Computed values

| Crystal | Symmetry | System | Functional | Remark | Result |
|---|---|---|---|---|---|
| LaCuN | P4/nmm | - | r²SCAN | - | atomic volume 17.0 Å³ per atom |
| TaP2 | Immm | - | WC | - | N(E) within ~0.2 eV of E_F 0.123 states/eV per atom |
| LuSc2In2N5 | Imm2 | - | GGA-PBEsol | - | direction-averaged hole mass m_h (harmonic mean) 0.455 m₀; VRH shear modulus G 118.6 GPa; Young's modulus (Voigt–Reuss–Hill average) 295.3 GPa; Poisson's ratio (Hill) 0.244; isotropic aggregate V_P 6.731 km/s |
| Kr | Pm-3n | - | CHGNet 0.3.0+D3(BJ) (machine-learned potential) | without LO-TO splitting | maximum zone-center phonon frequency (no LO-TO splitting) 55 cm-1 |
| SnGe3C2 | Cm | at 2 GPa | GGA-PBEsol | - | N(E) within ~0.2 eV of E_F 0.334 states/eV per atom |
| Al7P4SbAs2 | P1 | - | r²SCAN | - | volumetric mass density 3.109 g/cm3; avg. NN distance r_NN 2.404 Å; cell parameter a 6.892 Å; lattice parameter b 6.893 Å; c-axis lattice parameter 6.896 Å; mean bond length at the Sb site for 4-fold coordination 2.616 Å |
| AgAsO3 | C2/m | - | r²SCAN | doubtful | direction-averaged hole mass m_h (harmonic mean) 0.992 m₀ |
| HfRh2Zn | Immm | - | WC | - | N(E) within ~0.4 eV of E_F 0.269 states/eV per atom |
| CoAg2SnTe4 | I-42m | - | GGA-PBEsol | not the ground state | N(E) within ~0.2 eV of E_F 0.661 states/eV per atom; spin polarization near E_F -25.36 %; highest spin moment of any atom 1.350 Bohr magnetons |
| Cu4SO3 | I-42m | - | GGA-PBEsol | - | N(E) within ~0.4 eV of E_F 0.503 states/eV per atom; highest Gamma-point phonon wavenumber of the calculated cell 515.5 cm-1; ΔH_mix relative to CuO (P42/mmc) and CuS (P42/mmc) 63.39 meV atom⁻¹ |
| Cu2GaAlSe4 | I-4 | on the lattice of Cu2GaAlS4 | r²SCAN | - | ε(0) 9.2 |
| Ta3Mo5 | Im-3m | - | GGA-PBEsol | - | bulk modulus B 256 GPa |
| SrAgSeCl | P4/nmm | on the lattice of SrAgTeCl | r²SCAN | without LO-TO splitting | maximum zone-center phonon frequency (no LO-TO splitting) 229 cm-1 |
| LaAlTe2 | Pm | -3.6% uniaxial strain along [001], other dimensions held | HSE | - | theoretical band gap E_g 0.71 eV |
| Hf2IrNi3 | R-3m | - | LDA (VWN) | - | N(E) within ~0.2 eV of E_F 0.789 states/eV per atom |
| BaSnS3 | C2/m | - | GGA-PBEsol | - | lowest ω_opt(Γ) (< 0 if imaginary) 45.81 cm-1 |
| Ge6SeS5 | Cm | - | rVV10 | doubtful: it relaxed to a cell whose proportions differ from the given one's by over 8% | atomic volume 23.2 Å³ per atom |
| MoCo | P4/mmm | +1% biaxial strain in the (001) plane | PET-OMat-S (machine-learned potential) | - | lowest ω_opt(Γ) (< 0 if imaginary) 173.5 cm-1 |
| MgPbZnSe3 | P3m1 | - | GGA-PBEsol | - | atomic volume 28.1 Å³ per atom |
| SrAsH | P21/m | - | PET-OMat-S (machine-learned potential) | - | atomic volume 22.6 Å³ per atom |
| LaScSbTe | R3m | on the lattice of LaYSbTe | r²SCAN | - | phonon resistivity ρ_ph perpendicular to c at T = 300 K 32.05 μΩ cm; ρ_ph(300 K) along c 32.58 μΩ cm; λ_e-ph 0.278; electronic MFP λ_e (T = 300 K) 6.889 nm |
| SnGe8C | R3m | - | SCAN+rVV10 | - | E_f 0.33 eV/atom |
| V4Pt | C2/m | - | HSE | - | atomic volume 13.3 Å³ per atom |
| Sb2S2Se | R-3m | at 4.5 GPa | optPBE-vdW | without LO-TO splitting | maximum zone-center phonon frequency (no LO-TO splitting) 285 cm-1 |
| HfTi2O6 | Cm | - | GGA-PBEsol | doubtful | m_e* 1.70 m₀ |
| NiAu2Zn3 | P4/mmm | - | r²SCAN | - | E_f -0.21 eV/atom |
| ZrV4Hf | F-43m | - | r2SCAN+rVV10 | - | atomic volume 16.1 Å³ per atom |
| InGa3Al2P2As4 | P1 | - | r²SCAN | - | ε(0) 12.0 |
| Ta8Pd | I4/mmm | - | EAM (force field) | without LO-TO splitting | maximum zone-center phonon frequency (no LO-TO splitting) 155 cm-1 |
| BaPbBO3Br | P3 | +2.4% biaxial strain in the (0001) plane, other dimensions held | r²SCAN | - | ε(0) 9.1 |
| Al3P2As | P3m1 | - | r²SCAN | - | m_e* 0.32 m₀ |
| AsSe2 | P21 | - | r2SCAN+D3(BJ) | - | highest Gamma-point phonon wavenumber of the calculated cell 279.6 cm-1 |